Crystal & Space group & System & Functional & Remark & Result \\
\hline
RhAl (rhodium aluminide) & Pm$\bar{3}$m & Ir$_\text{Rh}$ defect & DFT (r2SCAN) & not checked against measurements & solution energy (against bulk Ir and bulk Rh) 0.24 eV \\
Ti$_{2}$CN & I4$_{1}$/amd & Be$_\text{i}$ defect, an ordered alloy & RPBE on r2SCAN geometries & not checked against measurements & solution energy (against bulk Be) 3.15 eV \\
Sc-Al compound ScAl & Pm$\bar{3}$m & Na$_\text{Al}$ defect, rich limits set by the pure elements or spontaneous vacancies, ignoring other compounds & RPBE on r2SCAN geometries & not checked against measurements & solution energy (Sc-rich, Na from bulk Na) 0.89 eV; solution energy (Al-rich, Na from bulk Na) 1.75 eV \\
Os-Al compound OsAl & Pm$\bar{3}$m & Sb$_\text{Os}$ defect, rich limits set by the pure elements or spontaneous vacancies, ignoring other compounds & optB86b-vdW on r2SCAN geometries & not checked against measurements & solution energy (Os-rich, Sb from bulk Sb) 1.76 eV; solution energy (Al-rich, Sb from bulk Sb) 1.02 eV \\
Ta$_{2}$N (ditantalum nitride) & P$\bar{3}$1m & In$_\text{N}$ defect, the lowest of the inequivalent sites, rich limits set by the pure elements or spontaneous vacancies, ignoring other compounds & optB86b-vdW on r2SCAN geometries & not checked against measurements & solution energy (Ta-rich, In from bulk In) 7.35 eV; solution energy (N-rich, In from bulk In) 10.45 eV \\
an extra Mo atom in amorphous SrTiO3 & - & charge +1, Fermi level at mid-gap, mean over cells' lowest sites & HSE06 on r2SCAN geometries & not checked against measurements; a learned potential made the glass & solution energy (against a free Mo atom) -3.65 eV \\
Ni$_{3}$Si (trinickel silicide) & Pm$\bar{3}$m & Ta$_\text{Ni}$ defect & DFT (r2SCAN) & not checked against measurements & solution energy (against bulk Ta and bulk Ni) 1.05 eV \\
TaSi$_{2}$ (tantalum disilicide) & P6$_{2}$22 & Ga$_\text{Si}$ defect & optB86b-vdW on r2SCAN geometries & not checked against measurements & solution energy (against bulk Ga and bulk Si) 0.33 eV \\
ZrSi$_{2}$ (zirconium disilicide) & Cmcm & Ir$_\text{Si}$ defect, the lowest of the inequivalent sites & RPBE on r2SCAN geometries & not checked against measurements & solution energy (against bulk Ir and bulk Si) -0.22 eV \\
MoP (molybdenum phosphide) & P$\bar{6}$m2 & Mg$_\text{Mo}$ defect & optB86b-vdW on r2SCAN geometries & not checked against measurements & solution energy (against bulk Mg and bulk Mo) 1.55 eV \\
NbAl$_{3}$ (niobium trialuminide) & I4/mmm & He$_\text{i}$ defect, most stable site, He next to 5 Al, He taken from He gas & RPBE on rescaled r2SCAN geometries & not checked against measurements & solution energy (without zero-point energy) 3.82 eV; solution energy (with zero-point energy from r2SCAN) 3.93 eV \\
interstitial Au in amorphous Si$_{3}$N$_{4}$ & - & charge +3, Fermi level at mid-gap, mean over cells' lowest sites & PBEsol on r2SCAN geometries & not checked against measurements; a learned potential made the glass; charge or spin leaves the guest in some cells; the guest binds to a flaw of the glass in some cells; an electronic state is unsure; this method may prefer other sites & solution energy (against bulk Au) 5.93 eV; solution energy (against a free Au atom) 2.20 eV \\
TiC (titanium carbide) & Fm$\bar{3}$m & Ir$_\text{C}$ defect, rich limits set by the pure elements or spontaneous vacancies, ignoring other compounds & optB86b-vdW on r2SCAN geometries & not checked against measurements & solution energy (Ti-rich, Ir from bulk Ir) 4.94 eV; solution energy (C-rich, Ir from bulk Ir) 5.80 eV \\
ZrC & Fm-3m & Pt on C's site, rich limits set by the pure elements or spontaneous vacancies, ignoring other compounds & DFT (r2SCAN) & not checked against measurements & solution energy (Zr-rich, Pt from bulk Pt) 2.10 eV; solution energy (C-rich, Pt from bulk Pt) 3.25 eV \\
Ti$_{5}$Si$_{3}$ (pentatitanium trisilicide) & P6$_{3}$/mcm & Nb$_\text{Si}$ defect, rich limits set by the pure elements or spontaneous vacancies, ignoring other compounds & optB86b-vdW on r2SCAN geometries & not checked against measurements & solution energy (Ti-rich, Nb from bulk Nb) 1.34 eV; solution energy (Si-rich, Nb from bulk Nb) 3.41 eV \\
Mo$_{3}$Si (trimolybdenum silicide) & Pm$\bar{3}$n & La$_\text{Si}$ defect, rich limits set by the pure elements or spontaneous vacancies, ignoring other compounds & RPBE on r2SCAN geometries & not checked against measurements & solution energy (Mo-rich, La from bulk La) 5.00 eV; solution energy (Si-rich, La from bulk La) 6.22 eV \\